Computed values

r2SCAN+U run on Tl2NiHfO6 (R3) finished: cell volume per atom = 12.5 A^3/atom
r2SCAN+rVV10 run on BaSr3Cl8 (I4/mmm) finished: per-atom electron population of the occupied Ba(5p) states = 6.0, mean energy of the filled barium 5p states measured from the valence band edge = -10.22 eV, per-atom electron population of the occupied Cl(3p) states = 5.8, mean energy of the filled chlorine 3p states measured from the valence band edge = -1.21 eV
r2SCAN meta-GGA run on LaRh2As (Cmcm) finished: avg. Im ε_inter for λ from 800 to 2500 nm = 30
r2SCAN+rVV10 run on FrAlTe2 (C2/c) finished: cell volume per atom = 41.2 A^3/atom
r2SCAN meta-GGA run on ScZr2Ni3Al3 (Amm2) finished: R(450 nm) = 54 %, R(550 nm) = 59 %, R(633 nm) = 59 %, R(650 nm) = 59 %
r2SCAN meta-GGA run on Nb3V8Ru (R3m) finished: R(450 nm) = 57 %, R(550 nm) = 62 %, R(633 nm) = 64 %, R(650 nm) = 64 %
r2SCAN meta-GGA run on Sc2Mn3Ru (C2/m) finished: net magnetic moment μ = 0.41 μB per atom
r2SCAN meta-GGA run on BaRh2GeAs (I4mm) finished: G-modulus = 41.6 GPa, Young's modulus E = 106 GPa, Poisson's ratio = 0.27, mass per unit volume = 7.53 g cm⁻³, bulk modulus under hydrostatic loading = 75.2 GPa, AU = 0.74
r2SCAN meta-GGA run on CoNi (C2/m) finished: ε″ (interband, 0.5 eV) = 40, ε″ (interband, 0.75 eV) = 34, ε″ (interband, 1 eV) = 35, ε″ (interband, 1.25 eV) = 36, ε″ (interband, 1.5 eV) = 34, ε″ (interband, 2 eV) = 29
r2SCAN meta-GGA run on Na2ErBiS4 (P2/m) finished: electron effective mass m* = 0.44 m₀
r2SCAN+U shifted to the HSE06 gap run on U2PuO6 (Immm) finished: calculated E_onset − Eg = 0.11 eV, absorption threshold for vertical transitions at α = 10 μm⁻¹ = 1.04 eV, direct absorption coefficient at 589 nm = 5.3 per μm, photovoltaic efficiency limit of a 0.5 μm film from direct optical transitions = 26.5 %
r2SCAN+rVV10 run on Tl3GdP2S8 (P21) finished: energy above hull (E_hull) = 0.0 meV per atom, atomization energy per atom = 3.91 eV/atom, mass per unit volume = 5.16 g cm⁻³, formation energy per atom including spin-orbit coupling = -0.803 eV/atom
r2SCAN meta-GGA run on La2ScInO6 (P21/c) finished: hole effective mass at 16 degrees from the crystallographic c direction = 1.3 m₀, mh* along b = 1.4 m₀, m* of holes at 16° from the normal to (100) = 1.6 m₀
HSE06 hybrid DFT run on MnV(PO4)2(OH)2 (P-1) finished: calculated smallest valence-to-conduction band separation at the same k-point = 2.87 eV
r2SCAN+rVV10 run on Sr4SbAs (P4/mmm) finished: ε″ (interband, 3 eV) = 6.4, ε″ (interband, 5 eV) = 5.3
r2SCAN meta-GGA run on HfVFe4 (F-43m) finished: elastic modulus c11 = 224 GPa, elastic modulus c12 = 112 GPa, elastic modulus c44 = 101 GPa
r2SCAN+rVV10 run on barium hexaselenodiphosphate(IV) (Ba2P2Se6) (R-3) finished: mass per unit volume = 4.77 g cm⁻³
HSE06 hybrid DFT run on anhydrous zinc sulfate (ZnSO4) (F-43m) finished: calculated smallest valence-to-conduction band separation at the same k-point = 6.50 eV, calculated electronic band gap Eg with SOC included = 6.49 eV
r2SCAN+rVV10 run on HfP2S8 (P-4n2) finished: G-modulus = 7.2 GPa, Young's modulus E = 19.1 GPa, Poisson's ratio = 0.32, mass per unit volume = 2.99 g cm⁻³, bulk modulus under hydrostatic loading = 15.6 GPa, AU = 3.7
r2SCAN meta-GGA run on V2FePt9 (P4/mmm) finished: magnitude of the V spin magnetic moment with spin-orbit coupling = 1.50 μ_B, magnitude of the Fe spin magnetic moment with spin-orbit coupling = 3.60 μ_B
r2SCAN+rVV10 shifted to the HSE06 gap run on Cs2NaSmCl6 (Fm-3m) finished: absorption threshold for vertical transitions at α = 10 μm⁻¹ = 6.70 eV, direct absorption coefficient at 589 nm = 0.00 per μm, photovoltaic efficiency limit of a 0.5 μm film from direct optical transitions = 0.0 %
r2SCAN meta-GGA run on ErMo2SbO9 (C2/c) finished: energy offset between the first and second valence bands = 0.00 eV
r2SCAN meta-GGA run on HfRhP (Pnma) finished: Hf 5d PDOS at EF (states/eV/Hf atom) = 0.079, Rh 4d PDOS at EF (states/eV/Rh atom) = 0.082, P 3p PDOS at EF (states/eV/P atom) = 0.024
r2SCAN meta-GGA run on Zn2HfF8 (C2/m) finished: effective mass of electrons in the [10−1] direction = 0.58 m₀, electron effective mass along the b axis = 0.60 m₀, me* (24° from c*) = 0.61 m₀
r2SCAN meta-GGA run on CaYIn2 (P4/mmm) finished: spectral width of the indefinite-permittivity range = 0.00 eV, avg. Im ε_inter for λ from 800 to 2500 nm = 20
r2SCAN+U run on CaGaNpCl6 (P-31c) finished: per-atom electron population of the occupied Cl(3p) states = 5.5, mean energy of the filled chlorine 3p states measured from the valence band edge = -3.09 eV
r2SCAN meta-GGA run on RbNbO(AsO4)Cl (P4/nmm) finished: principal component of the electric field gradient at the rubidium site = -0.021 ×10²¹ V/m², asymmetry parameter of the electric field gradient at Rb = 0.00, modulus of the rubidium nuclear quadrupole coupling e²Qq/h = 0.066 MHz, max. NQR freq. (Rb) = 0.033 MHz, principal component of the electric field gradient at the niobium site = -3.92 ×10²¹ V/m², asymmetry parameter of the electric field gradient at Nb = 0.00
r2SCAN meta-GGA run on Sc2Mg6Zr (P6/mmm) finished: ratio of absorption cross-section to particle volume for a small sphere suspended in water at wavelengths of 400 to 700 nm = 31 μm²/μm³, ratio of absorption cross-section to particle volume for a small sphere suspended in water at wavelengths of 700 to 1350 nm = 5.0 μm²/μm³
r2SCAN meta-GGA run on BaAgSn (P63/mmc) finished: principal component of the electric field gradient at the barium site = -4.58 ×10²¹ V/m², asymmetry parameter of the electric field gradient at Ba = 0.00, modulus of the barium nuclear quadrupole coupling e²Qq/h = 26.1 MHz, max. NQR freq. (Ba) = 13.1 MHz, principal component of the electric field gradient at the silver site = 10.7 ×10²¹ V/m², asymmetry parameter of the electric field gradient at Ag = 0.00
r2SCAN+rVV10 run on RhV2S6 (C2/m) finished: average Bader volume per Rh atom = 15.9 Å³, average Bader volume per V atom = 8.2 Å³, average Bader volume per S atom = 20.5 Å³
r2SCAN meta-GGA run on LaHf2Zn9 (R-3m) finished: magnitude of the Hf spin magnetic moment with spin-orbit coupling = 0.45 μ_B, total spin moment (SOC included) = 1.92 μB per formula unit
r2SCAN meta-GGA run on Ba3Zn3Al (Cmcm) finished: CIE 1976 lightness = 81, a* value = -2, b* value = 10, chroma C* = 10